Calculated properties

Compound; Space group; System; Theory; Remark; Result
TiCoAl; I4mm, #107; -; PBEsol; without LO-TO splitting; ω_max(Γ) 353 cm-1
MnGa2S4; I-4; -3% biaxial strain in the (001) plane; PBEsol; -; net spin moment 0.7 Bohr magnetons per atom
MgScRh; I4mm, #107; -; LDA; -; formation energy per atom -0.6 eV/atom
AlAsO4; P2/c, #13; -; r²SCAN; -; total (electronic + ionic) dielectric constant 11
TaW5; Cmmm; at 3 GPa; PBEsol; -; mean atomic volume 16 Å³ per atom
Ta3Ni; P4/mmm, #123; -; MACE-MPA-0 (machine-learned potential); doubtful: the cell is unstable against strain in DFT; "second-order elastic constant C11 267.4 GPa; second-order elastic constant C12 126.3 GPa; second-order elastic constant C13 144.7 GPa; second-order elastic constant C33 250.8 GPa; second-order elastic constant C44 44.30 GPa"
InAu2Sb; R-3m, #166; -; PET-OMAD-S (machine-learned potential); -; "Hill shear modulus 13.39 GPa; Young's modulus E in the Hill approximation 38.07 GPa; second-order elastic constant C11 125.9 GPa; second-order elastic constant C12 72.82 GPa; second-order elastic constant C13 70.64 GPa; second-order elastic constant C33 80.60 GPa"
In3GaSbPAs2; Cm, #8; -; r²SCAN; -; frequency of the lowest Γ-point optical mode (negative values denote imaginary frequencies) 38.74 cm-1
B3N2Sb; P-4m2, #115; -; LDA; -; calculated Eg 0.0 eV
Al5PSb4; R3m, #160; pressure: 3 GPa; r²SCAN; -; "cell length a 4.208 angstrom; lattice parameter c 51.65 angstrom; theoretical density 4.106 g cm⁻³; average nearest-neighbour interatomic distance 2.542 angstrom; shortest Sb–X distance (X in the first shell) 2.603 angstrom; maximum first-shell bond length around antimony 2.632 angstrom"
RbPtF6; R-3m, #166; -; SevenNet-l3i5 (machine-learned potential); -; "Hill shear modulus 4.80 GPa; Young's modulus E in the Hill approximation 12.88 GPa; νH 0.342; vL (polycrystal) 2.039 km s⁻¹; transverse elastic wave velocity in the polycrystal 0.999 km s⁻¹; elastic Debye temperature θD 129.8 K"
Ca3BiBrCl2; P4/mmm, #123; -; rVV10; -; conduction-band effective mass 0.40 m0